{"formula": "CaDyN₂NbO₄Ti", "sg": "Pc, No. 7", "xc": "r2SCAN", "formation energy [eV per atom]": -2.79}
{"formula": "Be₂GeN₄Si", "sg": "Pmn2₁, No. 31", "xc": "r2SCAN", "volume [Å³ per atom]": 8.7}
{"formula": "B₄CoMg", "sg": "Cmmm, No. 65", "case": "spin-orbit: if heavy", "xc": "r2SCAN", "phonon-limited resistivity at 300 K along the best direction in r2SCAN, with any correction for spin-orbit coupling [μΩ cm]": 13.58, "ratio of the highest to the lowest resistivity by direction in r2SCAN, with any correction for spin-orbit coupling": 2.21, "phonon-limited resistivity at 77 K by Ziman's formula in r2SCAN, with any correction for spin-orbit coupling [μΩ cm]": 0.59, "rise of the phonon-limited resistivity with temperature at 300 K [% per K]": 0.554, "Drude lifetime of the electrons at 300 K in r2SCAN, with any correction for spin-orbit coupling [fs]": 33.7, "plasma energy in r2SCAN, with any correction for spin-orbit coupling [eV]": 2.64}
{"formula": "CsPrS₃Zn", "sg": "Cmcm, No. 63", "xc": "r2SCAN+rVV10", "bulk modulus [GPa]": 30}